First-principles data

[PBE] PtNi3GeSi3 (No. 6), under biaxial strain of +1.6% in the (001) plane: distance from Si to its farthest first-shell neighbor = 2.896 angstrom, perpendicular strain ε⊥ along the (001) normal = -1.700 %
[r2SCAN] Si4CSn3 (Pm), at 0.5 GPa: distance from Si to its farthest first-shell neighbor = 2.590 angstrom, (V − V0)/V0 = -0.622 %